First-principles data

According to DFT (PBE), ordered Ge₀.₂Si₀.₈C [I-4m2] (+2.4% biaxial strain in the (001) plane) has a harmonic average of the effective mass of holes over crystal directions of 0.531 m₀, a strain energy per atom of 14.88 meV/atom and an average in-plane stress (σ_xx + σ_yy)/2 (tensile > 0) of 9.032 GPa.
At the DFT-LDA level, ordered PbZr₀.₅Ti₀.₅O₃ [P4mm] (+2.4% biaxial strain in the (001) plane) shows a harmonic average of the effective mass of holes over crystal directions of 0.571 m₀.
According to rev-vdW-DF2, Ge₂Ga₂O₅ [P-3m1] has a harmonic average of the effective mass of holes over crystal directions of 1.075 m₀.
At the GLLB-SC level, GaAl5P6 [Cm] (+3% biaxial strain in the (100) plane, other dimensions held) shows a harmonic average of the effective mass of holes over crystal directions of 0.389 m₀.
At the DFT (PBEsol) level, Ga₄Al₃As₆P [I-4m2] shows a harmonic average of the effective mass of holes over crystal directions of 0.169 m₀.
At the PBE+D3(BJ) level, ordered Cd₀.₇₅Hg₀.₂₅S₀.₅Se₀.₅ [Pmm2] shows a harmonic average of the effective mass of holes over crystal directions of 0.141 m₀, a Voigt–Reuss–Hill shear modulus of 14.10 GPa, a Hill Young's modulus E_H of 38.94 GPa, a polycrystalline Poisson's ratio ν (Hill average) of 0.380 and a polycrystalline P-wave velocity of 3.543 km s⁻¹.
At the r2SCAN meta-GGA level, ZrO2 [P42/nmc] (remark: doubtful) shows a harmonic average of the effective mass of holes over crystal directions of 1.504 m₀.
At the PBE+D3(BJ) level, SnZnO₂ [P4mm] (remark: doubtful) shows a harmonic average of the effective mass of holes over crystal directions of 1.089 m₀.
According to DFT (PBE), ordered Zn₀.₅Cd₀.₅Ga₂Se₄ [C2] (remark: doubtful) has a harmonic average of the effective mass of holes over crystal directions of 0.646 m₀.
At the SCAN level, ordered WS₀.₅Se₁.₅ [C2/m] shows a harmonic average of the effective mass of holes over crystal directions of 0.837 m₀.
At the DFT-LDA level, Na₃Cl₂I [P-6m2] shows a harmonic average of the effective mass of holes over crystal directions of 0.594 m₀, a Voigt–Reuss–Hill shear modulus of 9.73 GPa, a Hill Young's modulus E_H of 26.04 GPa, an elastic stiffness c11 of 44.32 GPa and an elastic stiffness c12 of 19.00 GPa.
According to r2SCAN meta-GGA, GaAlO₃ [R3c] (+0.5% biaxial strain in the (0001) plane) has a harmonic average of the effective mass of holes over crystal directions of 1.561 m₀.
At the DFT-LDA level, LaAs3O8 [Cm] (remark: doubtful) shows a harmonic average of the effective mass of holes over crystal directions of 3.630 m₀.
According to DFT (PBE), a sheet of InGaSeTe has a harmonic average of the effective mass of holes over crystal directions of 0.201 m₀.
According to DFT (PBE), CSi₂O₆ [C222] (remark: doubtful) has a harmonic average of the effective mass of holes over crystal directions of 2.479 m₀.
According to DFT (PBE), BaLi₂Se₂ [I4/mmm] has a harmonic average of the effective mass of holes over crystal directions of 0.562 m₀.
According to r2SCAN meta-GGA, ordered Hf₀.₂₅Zr₀.₇₅O₂ [I-42m] (remark: doubtful) has a harmonic average of the effective mass of holes over crystal directions of 1.630 m₀.
At the DFT (PBEsol) level, SnSrTi₂O₆ [P4mm] (remark: doubtful) shows a harmonic average of the effective mass of holes over crystal directions of 0.731 m₀.
At the DFT (PBE) level, lanthanum lutetium oxide [P3m1] shows a harmonic average of the effective mass of holes over crystal directions of 1.126 m₀.
At the DFT (PBEsol) level, GdGa2AlO6 [Cm] (remark: doubtful) shows a harmonic average of the effective mass of holes over crystal directions of 2.268 m₀.
According to DFT (PBEsol), monoclinic potassium hexachlorostannate(IV) (remark: doubtful) has a harmonic average of the effective mass of holes over crystal directions of 2.753 m₀.
According to r2SCAN+D3(BJ), ordered GaP₀.₂As₀.₈ [R3m] (-1% biaxial strain in the (0001) plane) has a harmonic average of the effective mass of holes over crystal directions of 0.127 m₀.
At the rev-vdW-DF2 level, Al₃B₅N₈ [Imm2] (remark: doubtful) shows a harmonic average of the effective mass of holes over crystal directions of 1.137 m₀.
According to rev-vdW-DF2, BaO [P4/nmm] (remark: doubtful) has a harmonic average of the effective mass of holes over crystal directions of 1.642 m₀.
At the DFT-LDA level, CsPt₂Se₃ [R-3m] (+2% biaxial strain in the (10-10) plane, other dimensions held) shows a harmonic average of the effective mass of holes over crystal directions of 0.865 m₀, a strain energy per atom of 4.580 meV/atom and an average in-plane stress (σ_xx + σ_yy)/2 (tensile > 0) of 1.359 GPa.
According to DFT (PBE), ordered InCl₀.₅Br₀.₅ [P4/mmm] has a harmonic average of the effective mass of holes over crystal directions of 0.272 m₀.
At the DFT (PBEsol) level, a sheet of In2Ga2SSe3 (+1.5% biaxial strain in its plane) (remark: doubtful) shows a harmonic average of the effective mass of holes over crystal directions of 2.494 m₀.
In experiments on unstrained InP (F-43m), the hole mass is 0.56 m_e (300 K). According to DFT (PBE), zinc-blende indium(III) phosphide [F-43m] (+1.2% biaxial strain in the (001) plane) has a harmonic average of the effective mass of holes over crystal directions of 0.110 m₀.
According to DFT (PBEsol), ordered In₀.₂₅Ga₀.₂₅Al₀.₅N [P-6m2] (at 8 GPa) has a harmonic average of the effective mass of holes over crystal directions of 0.586 m₀.
At the r2SCAN meta-GGA level, γ-HMnO₂ [P2₁/c] (+0.75% shear strain between [100] and [010]) shows a harmonic average of the effective mass of holes over crystal directions of 2.863 m₀, a maximum local spin moment of 3.680 μB, a strain energy per atom of 0.116 meV/atom and a tangential stress of 0.516 GPa.
According to DFT (PBEsol), SnTiO₃ [Amm2] (at 2.5 GPa) has a harmonic average of the effective mass of holes over crystal directions of 0.420 m₀.
At the rVV10 level, ScPbPBr₂ [P-6m2] shows a harmonic average of the effective mass of holes over crystal directions of 0.935 m₀.